First-principles data

At the vdW-DF2 level, monoclinic In8Bi2AsP3 [Pm] shows a volume of 29.9 Å³ per atom.